First-principles data

4H-SiC (P63mc), S on Si's site, 4H polytype, charge -2, on the Si site with 4 C at 1.88 to 1.89 Å, atom: C with 3 Si at 1.84 to 1.91 Å and 1 S at 1.86 Å, 1.9 Å from the defect / HSE06 ΔSCF on r2SCAN geometries (remark: such values missed their lab check) / carbon 1s core-electron binding energy minus its value at the same site in the defect-free lattice -0.44 eV / C 1s core-level binding energy shift relative to the average over C sites in the perfect crystal -0.47 eV
SiO₂(101) (α-cristobalite, single SiOH: 4.9 nm⁻²), C atom (in C16H42N4Zr; bonded to 2 H, N and C; one of 8 alike) of reacted Zr(NEt2)4 (turned into C16H42N4Zr (with H2 from the slab, on O)), adsorbate coverage of 0.61 per nm² / PBEsol ΔSCF on r2SCAN+rVV10 geometries (remark: not checked against measurements; other products may be lower) / core-level C 1s binding-energy shift (relative to C bonded to 2 H, N and C in gaseous Zr(NEt2)4) 0.68 eV
clean Rh(111), C atom (bonded to H, 2 C and Co; one of 5 alike) of intact adsorbed CoCp(CO)2, adsorbate coverage of 1.01 per nm² / PBEsol ΔSCF on r2SCAN+rVV10 geometries (remark: not checked against measurements; at best metastable, as a reacted form is lower) / core-level C 1s binding-energy shift (relative to C bonded to H, 2 C and Co in gaseous CoCp(CO)2, after adding the adsorbate-free surface's work function) -1.65 eV
hydroxylated monoclinic HfO₂(1̄11) surface (2.3 terminal OH/nm², 2.3 bridging OH/nm²), C atom (in C3H9Si; bonded to 3 H and Si; one of 3 alike) of the adsorbed product of the step O-H* + SiMe3(NMe2) → O-SiMe3* + HNMe2, adsorbate coverage of 0.76 per nm² / HSE06 ΔSCF on r2SCAN+rVV10 geometries (remark: not checked against measurements; the product may have lower forms) / C 1s core-level shift (CLS) from the C site with 3 H and one Si as nearest neighbors in an isolated DMATMS molecule -0.38 eV
β-trisilicon tetranitride, nearest-neighbor C_Si–Hᵢ pair, charge +1, atom: C with 3 N at 1.37 to 1.41 Å, part of the defect / HSE06 ΔSCF on r2SCAN geometries (remark: such values missed their lab check) / C 1s BE shift referenced to the carbon-on-silicon defect with charge 0 0.25 eV
pristine AlN (101̄0) facet, C atom (bonded to H, O and 2 C) of intact adsorbed iPrOH, adsorbate coverage of 1.08 per nm² / HSE06 ΔSCF on r2SCAN+rVV10 geometries (remark: not checked against measurements; at best metastable, as a reacted form is lower) / core-level C 1s binding-energy shift (relative to C bonded to H, O and 2 C in gaseous iPrOH) 0.10 eV
bare Mo(110), C atom (bonded to H, 2 C and Co; one of 5 alike) of intact adsorbed CoCp2, coverage 0.89 per nm² / r2SCAN ΔSCF on r2SCAN+rVV10 geometries (remark: not checked against measurements; partly dissociated, with a bond stretched by over 18%) / C 1s binding energy shift relative to C bonded to 4 H in gas-phase CH₄, with the work function of the adsorbate-free surface added -1.87 eV / carbon 1s chemical shift (initial-state part, relative to carbon bonded to 4 H in CH₄ vapour, after adding the work function of the surface without adsorbates) 2.37 eV / relaxation contribution to the C 1s chemical shift relative to C bonded to 4 H in the free CH₄ molecule, after addition of the adsorbate-free substrate's work function -4.24 eV
clean Ir(111), C atom (bonded to 2 C and N, and to Ir of the surface) of intact adsorbed aniline, adsorbate coverage of 0.98 per nm² / PBEsol ΔSCF on r2SCAN+rVV10 geometries (remark: not checked against measurements) / core-level C 1s binding-energy shift (relative to C bonded to N and 2 C in gaseous aniline, after adding the adsorbate-free surface's work function) 0.11 eV
amorphous Al₂O₃ with a surface OH density of 7.2 nm⁻², C atom (bonded to 3 H and C; one of 2 alike) of intact adsorbed AlMe2(OiPr), adsorbate coverage of 0.90 per nm² / HSE06 ΔSCF on r2SCAN+rVV10 geometries (remark: not checked against measurements; one small patch, and a learned potential made the glass; the surface is metastable, as it has a lower form; a bond of the surface opens) / C 1s core-level shift with respect to C bound to 3 H and one C in gas-phase dimethylaluminum isopropoxide (DMAI) -0.39 eV
Ru(0001), with a quarter layer of O in hcp hollows (2×2), C atom (in C8H10O2Ru; bonded to O and Ru, and to 3 Ru of the surface; one of 2 alike) of the adsorbed product of the step Ru(dmbd)(CO)3 → Ru(dmbd)(CO)2* + CO* (dmbd = 2,3-dimethylbutadiene), coverage 0.99 per nm² / RPBE ΔSCF on r2SCAN+rVV10 geometries (remark: not checked against measurements; the product may have lower forms) / C 1s CLS with the bare-surface work function added, vs. gaseous Ru(dmbd)(CO)₃ (C site bonded to O and Ru) -2.33 eV
SiO₂/4H-SiC (polar faces, model 4), C atom (bonded to 1 C at 1.52 Å and 3 Si at 1.95 to 2.01 Å; 1.5 Å from the defect's centre; 1.3 Å into the 4H-SiC from the interface at the Si face (0001) of 4H-SiC) at a C dangling bond (backed by three C, a C on a Si site of the top layer) (charge +1; 1.2 Å into the 4H-SiC from the interface at the Si face (0001) of 4H-SiC) in a stack / HSE06 ΔSCF (remark: atoms' shifts narrowly missed their lab check; one small model of the interface) / EB(C 1s, with defect) − EB(C 1s, same atom without defect) 1.02 eV
pristine p(2×2)-reconstructed Si(100) with buckled dimers, C atom (bonded to O and Cr; one of 5 alike) of intact adsorbed Cr(CO)6, adsorbate coverage of 0.85 per nm² / r2SCAN ΔSCF on r2SCAN+rVV10 geometries (remark: not checked against measurements; less sure, as electrons probably drifted into a level that the hole pulls down) / C 1s BE shift (ref. C bound to O and Cr in Cr(CO)₆ gas) -1.61 eV / final-state (screening) part of the C 1s shift (relative to C bonded to O and Cr in gaseous Cr(CO)6) -1.69 eV
bare TiN(100), C atom (bonded to 2 O and C, and to N of the surface) of intact adsorbed CF3COOH, coverage 0.86 per nm² / RPBE ΔSCF on r2SCAN+rVV10 geometries (remark: not checked against measurements; at best metastable, as a reacted form is lower) / C 1s core-level shift relative to C bonded to 2 O and one C in gas-phase CF₃COOH after adding the work function of the adsorbate-free surface -4.25 eV
ZrO₂(1̄11) (monoclinic, clean surface), C atom (bonded to 3 F and C; one of 2 alike) of intact adsorbed hexafluoroacetylacetone (enol), adsorbate coverage of 0.75 per nm² / HSE06 ΔSCF on r2SCAN+rVV10 geometries (remark: not checked against measurements; at best metastable, as a reacted form is lower) / C 1s BE shift relative to the C site in gaseous H(hfac) with bonds to 3 F and C and heavy-atom neighbors at 1.34, 1.34, 1.34 and 1.52 Å -1.81 eV
amorphous InGaZnO4 with 6.9 OH per nm², C atom (bonded to 3 H and C; one of 4 alike) of intact adsorbed Si(OEt)4, coverage 0.86 per nm² / r2SCAN ΔSCF on r2SCAN+rVV10 geometries (remark: not checked against measurements; one small patch, and a learned potential made the glass; the surface is metastable, as it has a lower form; partly dissociated, with a bond stretched by over 18%; a bond of the surface opens) / core-level C 1s binding-energy shift (relative to C bonded to 3 H and C in gaseous Si(OEt)4) -0.99 eV / initial-state part of the C 1s shift (relative to C bonded to 3 H and C in gaseous Si(OEt)4) -0.02 eV / final-state (screening) part of the C 1s shift (relative to C bonded to 3 H and C in gaseous Si(OEt)4) -0.97 eV
pristine RuAl (110) facet, C atom (in C12H13Ru; bonded to H, 2 C and Ru; one of 5 alike) of reacted (benzene)(1,3-cyclohexadiene)ruthenium (split into C12H13Ru (on Al and Ru) and H (on Ru)), adsorbate coverage of 1.00 per nm² / PBEsol ΔSCF on r2SCAN+rVV10 geometries (remark: not checked against measurements; other products may be lower) / core-level C 1s binding-energy shift (relative to C bonded to H, 2 C and Ru in gaseous Ru(C6H6)(chd), 1.42, 1.42 and 2.21 Å from its heavy neighbours, after adding the adsorbate-free surface's work function) -1.17 eV
clean W(110), C atom (in C6H5S; bonded to H and 2 C, and to 2 W of the surface) of reacted PhSH (split into C6H5S (on W) and H (on W)), adsorbate coverage of 0.88 per nm² / r2SCAN ΔSCF on r2SCAN+rVV10 geometries (remark: not checked against measurements; other products may be lower) / core-level C 1s binding-energy shift (relative to C bonded to H and 2 C in gaseous PhSH, 1.39 and 1.39 Å from its heavy neighbours, after adding the adsorbate-free surface's work function) -0.56 eV / initial-state part of the C 1s shift (relative to C bonded to H and 2 C in gaseous PhSH, 1.39 and 1.39 Å from its heavy neighbours, after adding the adsorbate-free surface's work function) 2.23 eV / final-state (screening) part of the C 1s shift (relative to C bonded to H and 2 C in gaseous PhSH, 1.39 and 1.39 Å from its heavy neighbours, after adding the adsorbate-free surface's work function) -2.79 eV
bare Co(0001), C atom (bonded to 3 H and S) of intact adsorbed MeSH, coverage 1.19 per nm² / PBEsol ΔSCF on r2SCAN+rVV10 geometries (remark: not checked against measurements; at best metastable, as a reacted form is lower) / core-level C 1s binding-energy shift (relative to C bonded to 3 H and S in gaseous MeSH, after adding the adsorbate-free surface's work function) -1.53 eV
hydroxylated anatase TiO2(001), with 4.7 terminal OH per nm², C atom (in C8H25HfN4; bonded to 3 H and N; one of 8 alike) of reacted Hf(NMe2)4 (turned into C8H25HfN4 (with H from the slab, on O and Ti)), coverage 0.78 per nm² / r2SCAN ΔSCF on r2SCAN+rVV10 geometries (remark: not checked against measurements; the real surface's full reconstruction is left out; other products may be lower) / C 1s CLS vs. the C site with one N and 3 H as bonded neighbours in gas-phase TDMAHf -0.33 eV / initial-state component of the C 1s XPS chemical shift with respect to C bonded to 3 H and N in gaseous tetrakis(dimethylamido)hafnium 0.92 eV / final-state (FS) term of the C 1s CLS vs. C coordinated by 3 H and N in a free TDMAH molecule -1.25 eV
clean, distorted cubic TaN(100) surface, C atom (in C3H5O2; bonded to 3 H and C) of reacted EtCOOH (split into C3H5O2 (on Ta) and H (on Ta)), adsorbate coverage of 0.65 per nm² / PBEsol ΔSCF on r2SCAN+rVV10 geometries (remark: not checked against measurements; the thin slab distorts; the surface is metastable, as it has a lower form; the slab is probably too thin, so it may be 0.4 eV off; other products may be lower; the hole is probably overscreened in this small cell; a charge-transfer final state, so the main line may lie higher) / ΔEB(C 1s) relative to C bonded to 3 H and C in C2H5COOH(g), after adding the adsorbate-free surface's work function Φ -1.28 eV
pristine NiAl (110) facet, C atom (bonded to 2 H, N and C; one of 2 alike) of intact adsorbed SiH3(NEt2), adsorbate coverage of 1.08 per nm² / RPBE ΔSCF on r2SCAN+rVV10 geometries (remark: not checked against measurements; the hole is probably overscreened in this small cell) / core-level C 1s binding-energy shift (relative to C bonded to 2 H, N and C in gaseous SiH3(NEt2), after adding the adsorbate-free surface's work function) -0.84 eV